Simulation summary

Calculations on Si3Ge (P-4m2) with Tl on 1.04% of the Si sites (3.8×10²⁰ cm⁻³) (ordered alloy, periodic array of neutral dopants, site beside 2 Si and 2 Ge, at the undoped r2SCAN lattice, site symmetry mm2, no spin-orbit coupling) with DFT (r2SCAN) (remark: not checked against measurements; another form is close in energy, and other methods may prefer it) yield an EC at 0.33 of ΓZ minus E_CBM (undoped host) of 0.189 eV and a variation with doping of Ec − E_CBM for the valley at 0.33 of the way from Γ to Z of 0.002 eV.
With TASK on r²SCAN geometries, we obtain for P-4m2 Si3Ge with 7.5×10²⁰ Mn atoms/cm³ occupying 2.08% of the Si positions (ordered alloy, neutral dopants (periodic supercell), site neighbored by 2 Si and 2 Ge, pristine r2SCAN lattice, site symmetry mm2, spin-orbit coupling excluded) (remark: not checked against measurements; another form is close in energy, and other methods may prefer it; its carriers are neither clearly free nor bound) an EC at 0.33 of ΓZ minus E_CBM (undoped host) of 0.254 eV and a variation with doping of Ec − E_CBM for the valley at 0.33 of the way from Γ to Z of 0.004 eV.
Calculations on Si3Ge (P-4m2) at a substitutional Pb doping level of 1.5×10²¹/cm³ (4.17% of Si positions) (ordered alloy, neutral dopants (periodic supercell), site neighbored by 2 Si and 2 Ge, pristine r2SCAN lattice, site symmetry mm2, spin-orbit coupling excluded) with DFT (r2SCAN) (remark: not checked against measurements; another form is close in energy, and other methods may prefer it) yield an EC at 0.33 of ΓZ minus E_CBM (undoped host) of 0.189 eV and a variation with doping of Ec − E_CBM for the valley at 0.33 of the way from Γ to Z of -0.023 eV.